| Crystal | Space group | Case | Functional | Remark | Adsorption energy of OOH by RPBE [eV] |
|---|---|---|---|---|---|
| orthorhombic Ca$_{2}$Pd$_{2}$Sb | Fdd2 | slab: large | RPBE | +1.52 eV and +1.41 eV on other faces | 1.32 |